copper vanadium tungsten selenide Cu₆VWSe₈ (space group F4̄3m)
functional: HSE
theoretical band gap: 1.3 eV

CaPdP2O7 (space group Imma)
functional: r²SCAN
elastic stiffness constant C11: 97.8 GPa
elastic stiffness constant C12: 46.1 GPa
elastic stiffness constant C13: 43.4 GPa
elastic stiffness constant C22: 147 GPa
elastic stiffness constant C23: 65.2 GPa
elastic stiffness constant C33: 210 GPa

BaPd2In5 (space group Immm)
functional: r²SCAN
DOS at E_F: 0.29 per eV per atom

CoRhS4 (space group P21/c)
functional: r²SCAN
ΔE_f: -0.5 eV per atom

C₇H₉LiO₉S (space group P1̄)
functional: r²SCAN+rVV10
average volume per atom: 9 Å³ per atom

In₂Te₂Se (space group Cc)
functional: r²SCAN + spin-orbit coupling
energy separation of the spin-split valence bands: 0.00 meV
valence-band spin-splitting coefficient α: 0.27 eV Å
conduction-electron spin splitting: 8 meV
CB spin-splitting coefficient α: 0.46 eV Å

K₆H₂ICl₃ (space group C2/m)
functional: r²SCAN+rVV10
m*_DOS (electrons): 0.90 m₀
conduction band effective density of states N_c at 300 K: 2.1e+19 per cm³
energy offset of the second conduction band from the first: 0.49 eV
hole effective mass: 10 m₀
effective hole mass for density of states calculations: 16 m₀
effective density of states in the valence band at 300 K: 1.6e+21 per cm³

calcium tin sulfide CaSnS₃ (space group Pnma)
functional: r²SCAN
energy above hull (E_hull): 62 meV per atom
E_coh: 4.06 eV per atom
calculated density: 3.90 g cm⁻³
SOC-corrected formation energy: -1.214 eV per atom

La-Pd-Cu compound La₃Pd₄Cu₄ (space group Immm)
functional: r²SCAN
plasma frequency: 3.22 eV
rms band velocity at the Fermi level: 4.32 ×10⁵ m/s
resistivity–mean free path product (ρλ): 22.6 ×10⁻¹⁶ Ω m²
smallest principal plasma frequency: 2.56 eV
plasma frequency along the direction where it is highest: 3.66 eV
ρ × λ (best axis): 17.8 ×10⁻¹⁶ Ω m²

Mg-In-Ga-Sn compound MgInGaSn (space group F4̄3m)
functional: r²SCAN
mean Mg Bader volume: 8.4 Å³
mean In Bader volume: 29.3 Å³
mean Ga Bader volume: 21.7 Å³
mean Sn Bader volume: 33.7 Å³

rubidium ruthenium oxide Rb₃RuO₅ (space group P3₁21)
functional: r²SCAN
ΔE_f: -1.4 eV per atom

Cs4NaAu3 (space group Pmm2)
functional: r²SCAN
average volume per atom: 45 Å³ per atom

gadolinium ruthenium iridium silicide GdRuIrSi₂ (space group I4̄m2)
functional: r²SCAN
magnitude of m_s(Gd) with SOC: 7.05 Bohr magnetons

Pt2Cu3 (space group R-3m)
functional: r²SCAN
smallest copper–copper separation d_min: 2.49 Å
minimum platinum–copper bond distance d_min: 2.65 Å

C₁₂H₃₂Cl₂MgN₄O₆ (space group P1̄)
functional: r²SCAN + spin-orbit coupling
energy separation of the spin-split valence bands: 0.00 meV
valence-band spin-splitting coefficient α: 0.00 eV Å
conduction-electron spin splitting: 0.00 meV
CB spin-splitting coefficient α: 0.00 eV Å

calcium indium antimonide Ca₅In₂Sb₆ (space group Pbam)
functional: r²SCAN+rVV10
ΔE_f: -0.9 eV per atom

Cu₂AgSbSe₄ (space group I4̄2m)
functional: r²SCAN
mean Ag Bader volume: 23.1 Å³
mean Cu Bader volume: 15.4 Å³
mean Sb Bader volume: 24.3 Å³
mean Se Bader volume: 28.8 Å³

NbVCTe2 (space group P3m1)
functional: r²SCAN+rVV10
mean Nb Bader volume: 12.7 Å³
mean V Bader volume: 9.4 Å³
mean C Bader volume: 12.4 Å³
mean Te Bader volume: 29.3 Å³

Ba₄O₃F₂ (space group C2/m)
functional: r²SCAN
m*_DOS (electrons): 0.96 m₀
conduction band effective density of states N_c at 300 K: 2.4e+19 per cm³
energy offset of the second conduction band from the first: 0.51 eV
hole effective mass: 5.8 m₀
effective hole mass for density of states calculations: 10 m₀
effective density of states in the valence band at 300 K: 8.2e+20 per cm³

potassium sodium vanadium fluoride KNa₂VF₆ (space group P2₁/c)
functional: HSE
theoretical band gap: 3.7 eV

strontium silver nitride Sr₄Ag₂N (space group I4/mmm)
functional: r²SCAN
average volume per atom: 31 Å³ per atom

potassium copper hafnium fluoride KCuHfF₇ (space group Cmcm)
functional: r²SCAN shifted to the HSE06 gap
refractive index for 589 nm light polarised parallel to the a-axis: 1.48
index of refraction along b at a wavelength of 589 nm: 1.52
refractive index n_c at 589 nm: 1.51

protactinium nitride (space group Fm3̄m)
functional: HSE
theoretical band gap: 0.0 eV

tritellurium dichloride (space group P2₁/c)
functional: r²SCAN + spin-orbit coupling
energy separation of the spin-split valence bands: 0.00 meV
valence-band spin-splitting coefficient α: 0.00 eV Å
conduction-electron spin splitting: 0.00 meV
CB spin-splitting coefficient α: 0.00 eV Å